First-principles data

Crystal, Symmetry, Method, Result
GeSi4C5, R3m, DFT-PBE, volume 10.8 Å³ per atom
Al₂InSbAs₂, "Imm2, No. 44", mBJ, mean electron effective mass 0.10 electron masses